Interstitial tantalum diffusion in titanium carbide (TiC) (space group Fm3̄m) was studied in RPBE on r2SCAN geometries (remark: not checked against measurements; a lower path may be missing), where its 3D migration barrier equals 3.27 eV, its dissolution energy of Ta at the rate-limiting saddle point (reference: bulk tantalum) equals 10.56 eV and its migration barrier for purely interstitial diffusion, without occupying a host lattice site equals 0.63 eV.
Within r2SCAN on HSE06 geometries, the germanium–hafnium complex (GeSi–HfSi) in beta-silicon nitride (space group P6₃/m) (charge -1, spin 1/2, about C1 symmetry, nucleus: Si with 4 N at 1.72 to 1.74 Å, 4.61 Å from the atom with the most spin) (remark: this charge is never the stable one; the isotropic part lacks core polarization) is found to have a ²⁹Si isotropic hyperfine coupling constant of -73.3 MHz and a ²⁹Si anisotropic hyperfine parameter b (with A∥ = a + 2b) of -4.02 MHz.
gaseous i-C3F7I (name: heptafluoro-2-iodopropane) was studied in G0W0@ωB97X-D3(BJ)//ωB97X-D3(BJ) (remark: not checked against measurements), where its E_B of occupied level 11 (numbered from the HOMO, degenerate levels grouped) equals 20.9 eV, its E_B of occupied level 12 (numbered from the HOMO, degenerate levels grouped) equals 21.3 eV, its E_B of occupied level 13 (numbered from the HOMO, degenerate levels grouped) equals 21.5 eV, its E_B of occupied level 14 (numbered from the HOMO, degenerate levels grouped) equals 22.6 eV, its E_B of occupied level 15 (numbered from the HOMO, degenerate levels grouped) equals 23.3 eV and its E_B of occupied level 16 (numbered from the HOMO, degenerate levels grouped) equals 24.6 eV.
NH₂ on H-terminated Ge(110), all top-layer Ge dangling bonds capped by H (coverage 0.74 × 10¹⁴ cm⁻², molecular state) was studied in r2SCAN+rVV10 (remark: at best metastable, as a reacted form is lower in r2SCAN+rVV10; a bond of the surface opens), where its E_def(surface) equals 1.92 eV, its deformation energy of the adsorbate equals 0.02 eV, its interaction energy of the deformed adsorbate and surface equals -2.93 eV, its ΔE_c,nl on adsorption (nonlocal dispersion term) equals -0.05 eV, its ΔZPE_ads equals 0.18 eV and its highest harmonic wavenumber of the adsorbate equals 3584 1/cm.
Within RPBE on rescaled r2SCAN geometries, a pair of oxygen and sulfur interstitials in copper dialuminide (CuAl₂) (space group I4/mcm) (θ-phase supercell with 96 sites, d(O–S) = 4.47 Å, no host neighbors in common, O–Al CN = 4, S–Al CN = 4) (remark: not checked against measurements; the lone S has another site of nearly the same energy) is found to have an E_bind (> 0 attractive, < 0 repulsive) of -0.123 eV.
The band of the antisymmetric C-H stretch of CH2 bonded to C and three Mo (one mode per cell) at the reacting site before the step Et* → CH2=CH2* + H* (earlier: Et is adsorbed alone) on Mo(110) (clean) (simulation cell of 1.1 nm²) was studied in r2SCAN+rVV10, where its ⟨d⟩ of the stretching bonds equals 1.126 Å and its longitudinal Cartesian force constant between the bonded atoms equals 22.2 eV/Å².
Within r2SCAN meta-GGA, diffusion of the pair of substitutional Sb and a vacancy on Si sites along the Σ11 (113)[1-10] symmetric tilt grain boundary in fluorite CoSi2 (remark: not checked against measurements) is found to have a defect segregation energy with respect to bulk CoSi₂ (negative = bound) of -2.46 eV.
OH⁻-mediated Si–O bond scission in the SiO₂ model cluster Si(OH)F₂-OSiH₃ in water (+1 explicit H2O, [etchant] = 1 M, associative route) was studied in DLPNO-CCSD(T)/CBS//B3LYP-D4 plus ωB97M-V/SMD solvation (remark: this method missed its lab check; the change with temperature is unreliable; with so few waters the barrier may be far off), where its log10(k_Eyring/s⁻¹) per bond at 80 °C with 1 mol/L etchant equals 2.4.
Within HSE06-D3//r2SCAN+rVV10, MoO₂Cl₂ on AlN(0001) with 75% of top Al sites capped by OH and 25% by H₂O (coverage 1.00 × 10¹⁴ cm⁻², molecular state) (remark: not checked against measurements; the slab has an unscreened polarization field; the surface is metastable, as it has a lower form) is found to have an E_ads (negative for stable adsorption) of -1.08 eV.
Within RPBE on rescaled rev-vdW-DF2 geometries, nitrogen outdiffusion at the iridium (100) surface (1.7 N/nm², most stable site at 2.15–4.3 Å depth → most stable site at depth ≤ 2.15 Å) (remark: not checked against measurements; the real surface reconstructs, unlike this one; the saddle leads to a state with a displaced host atom; not the effective barrier, as the route passes a lower minimum that would trap the atom) is found to have an E_TS − E_IS without zero-point energy of 1.48 eV.
an orthorhombic (Pca2_1) Hf₀.₅Zr₀.₅O₂(001) ferroelectric capacitor with Ti-terminated TiN(111) electrodes at zero bias (8 cation planes thick, ordered alloy, rock-salt TiN strained to fit the film, abrupt single-domain model, polarization counted from cubic fluorite, with Ta in place of all the outermost cations and 1/2 O added for each outermost cation at its top interface, at the top electrode) was studied in LDA on r2SCAN+rVV10 geometries (remark: the same calculation in r2SCAN+rVV10 missed its lab check; includes any change in the interface's bonding), where its electron barrier with polarization pointing away from the electrode minus that with it pointing toward the electrode equals 0.16 eV.
Within r2SCAN on HSE06 geometries, a substitutional nickel impurity at the magnesium site (NiMg) in magnesium oxide (MgO) (space group Fm3̄m) (charge -1, spin 1/2, about D2h symmetry, nucleus: Mg with 6 O at 2.05 to 2.11 Å, 4.2 Å from the atom with the most spin, mean of 2 alike) is found to have a magnesium-25 quadrupole coupling constant eQV_zz/h of -1.86 MHz and a Voronoi spin population of the atom of 0.003 electrons.
Within r2SCAN+rVV10, the etch step (*NH)2(*O)Si(OH) + H2O(g) → (*NH)2Si(OH)2 + *OH (H2O breaking the Si-O back bond) on non-crystalline Si₂N₂O with functional groups at areal densities of 1.7 nm⁻² (NH₂), 3.4 nm⁻² (OH) and 3.4 nm⁻² (NH) (at the Si atom initially bonded to two O (1.62, 1.66 Å) and two N (1.70, 1.73 Å), 1.66 Å bond cleaved, 1.18 nm² surface cell) (remark: one patch of a glass that a learned potential made; one site of one small amorphous model; the surface is metastable, as it has a lower form) is found to have a zero-point contribution to the activation barrier measured from the adsorbed reactant of -0.07 eV, a vibrational zero-point correction to the saddle-point energy relative to the infinitely separated reactants of 0.02 eV and a ΔZPE_ads (before reaction) of 0.09 eV.
Within DD-PBE0 on HSE06 geometries, the aluminum–zirconium complex (AlLa–ZrLa) in A-type lanthana (charge 0, spin 1/2, about Cs symmetry, nucleus: La with 7 O at 2.37 to 2.78 Å, 6.43 Å from the atom with the most spin, mean of 2 alike) (remark: this charge is never the stable one) is found to have a Voronoi spin population of the atom of 0.001 electrons.
Within RPBE on r2SCAN geometries, a substitutional tantalum impurity at the nickel site (TaNi) in Ni₂Al₃ (space group P3̄m1) (remark: not checked against measurements; may not be converged with the cell's size) is found to have a solution energy of Ta relative to bulk Ta and bulk Ni of 3.71 eV.
The band of the bend of OH bonded to two Hf (the highest in wavenumber of 3 such; one mode per cell) at the reacting site after the step N-H* + MoO2Cl2 → N-MoO2Cl* + HCl on aminated m-HfO₂(001) (bridging NH₂: 3.8 nm⁻², bridging OH: 3.8 nm⁻²) (simulation cell of 1.1 nm²) was studied in DFT (PBEsol) (remark: such values missed their lab check in r2SCAN+rVV10; the product may have lower forms), where its harmonic frequency equals 1257 1/cm.